We ran PBE0 on C17H22B10 (space group P-1, No. 2) (external pressure of 1 GPa) and found that its calculated electronic band gap is 3.33 eV.

We ran GGA-PBEsol on Ru3Ga (space group Fm-3m) (on the lattice of Co3Ga) and found that its calculated electronic band gap is 0.00 eV.

We ran HSE on HgBa2As2 (space group Cmc21, No. 36) and found that its calculated electronic band gap is 0.65 eV.

We ran HSE on Au4PtSr (space group P-6m2, No. 187) and found that its calculated electronic band gap is 0.00 eV.

We ran vdW-DF2 on HfWSi2C4 (space group P3m1) (P3m1 order with 30% unlike pairs) and found that its calculated electronic band gap is 0.00 eV.

When Al4Rh4Ir4In3Cd (space group P-43m, No. 215) is calculated with HSE, the calculated electronic band gap is 0.00 eV.

When C4H6O2 (space group P21/c, No. 14) (external pressure of 3 GPa) is calculated with RS-DDH, the calculated electronic band gap is 8.76 eV.

When Zr4C2SbS (space group P-6m2, No. 187) is calculated with HSE, the calculated electronic band gap is 0.00 eV.

When Pt2Fe3Rh2Ir (space group Fmmm, No. 69) is calculated with DFT-LDA, the calculated electronic band gap is 0.00 eV.

When HgNaSe (space group C2/m, No. 12) (+1% strain applied along the [001] axis) is calculated with HSE, the calculated electronic band gap is 1.96 eV.

We ran r2SCAN0 on Hg2MgS3 (space group Cc, No. 9) and found that its calculated electronic band gap is 2.44 eV.

When In4AuPdLa12 (space group P-62m, No. 189) (under biaxial strain of -2.25% in the (0001) plane, other dimensions fixed) is calculated with HSE, the calculated electronic band gap is 0.00 eV.

When Au2SiSe2S (space group Cmc21, No. 36) is calculated with GGA-PBEsol, the calculated electronic band gap is 0.79 eV.

When orthorhombic Al6Mn (-1.6% strain applied along the [010] axis) is calculated with r2SCAN-L, the calculated electronic band gap is 0.00 eV. Experiment gives unstrained Al6Mn (Cmcm) a band gap of 0 eV (metallic, no gap).

We ran GGA-PBEsol on CrMo5 (space group C2/m, No. 12) (-1% strain applied along the [010] axis) and found that its calculated electronic band gap is 0.00 eV.

When L12 Pd3Fe (external pressure of 7.5 GPa) is calculated with HSEsol, the calculated electronic band gap is 0.00 eV. As measured, Pd3Fe (Pm-3m) at ambient pressure has a band gap of 0 eV (a metal, no gap).

When InPbN (space group P4/nmm, No. 129) is calculated with HSE, the calculated electronic band gap is 0.00 eV.

When Bi2GaIn (space group C2/m, No. 12) is calculated with LAK, the calculated electronic band gap is 0.00 eV.

We ran DFT-LDA on WSn2HfSe8 (space group P3m1, No. 156) and found that its calculated electronic band gap is 0.00 eV.

When Sc2CoRh3Sn2 (space group Fmmm) (+1.5% uniaxial strain along [100]) is calculated with HSE, the calculated electronic band gap is 0.00 eV.

We ran HSE on Cu4In4Se7S (space group Imm2) (-1.2% uniaxial strain along [010]) and found that its calculated electronic band gap is 0.76 eV.

We ran HSEsol on Rb2SeBr6 (space group Fm-3m) (on the lattice of Rb2SeCl6) and found that its calculated electronic band gap is 2.04 eV.

We ran mBEEF on BiAlSiS (space group P3m1, No. 156) and found that its calculated electronic band gap is 0.71 eV.

When RuCrTi2N4 (space group P-6m2, No. 187) is calculated with r2SCAN-L, the calculated electronic band gap is 0.00 eV.